Task: estimate the r²SCAN result for monoclinic Al24 Cr1 Mn1 (C2/m, #12).
Answer: mean Bader basin volume (Cr) 19.1 Å³, mean Bader basin volume (Mn) 20.7 Å³ and mean Bader basin volume (Al) 15.6 Å³

Task: estimate the r²SCAN result for YNi3Zn9 (C2/m).
Answer: mean Bader basin volume (Y) 15.1 Å³, mean Bader basin volume (Ni) 13.5 Å³ and mean Bader basin volume (Zn) 14.1 Å³

Task: estimate the r²SCAN result for La3Ni4Ge2 (C2/m).
Answer: mean Bader basin volume (La) 22.2 Å³, mean Bader basin volume (Ni) 18.3 Å³ and mean Bader basin volume (Ge) 22.6 Å³

Task: estimate the r²SCAN result for tetragonal Ca2 Ge2 Mg1 O7 (P$\bar{4}$2$_1$m, #113).
Answer: mean Bader basin volume (Ca) 12.8 Å³, mean Bader basin volume (Mg) 4.8 Å³, mean Bader basin volume (Ge) 8.3 Å³ and mean Bader basin volume (O) 16.7 Å³

Task: estimate the r²SCAN result for Mg5In6 (C2/m).
Answer: mean Bader basin volume (Mg) 9.0 Å³ and mean Bader basin volume (In) 36.3 Å³

Task: estimate the r2SCAN+rVV10 result for C16H13N3O4 (P-1).
Answer: mean Bader basin volume (C) 9.1 Å³, mean Bader basin volume (H) 5.8 Å³, mean Bader basin volume (O) 16.0 Å³ and mean Bader basin volume (N) 14.5 Å³

Q: What does r²SCAN give for cubic Tb1 Zn1 (Pm$\bar{3}$m, #221)?
A: The mean Bader basin volume (Tb) is 19.6 Å³ and the mean Bader basin volume (Zn) is 25.6 Å³.

Q: What does r²SCAN give for MgO (Pm-3m)?
A: The mean Bader basin volume (Mg) is 4.7 Å³ and the mean Bader basin volume (O) is 13.3 Å³.